## PbHgS2 [P4/mmm]
PET-OMat-S (machine-learned potential) results
remark: without LO-TO splitting
top zone-centre optical mode: 202 cm⁻¹

## Mn₃SnGe₂ [P6/mmm]
DFT-LDA results
volume per atom: 14.9 Å^3/atom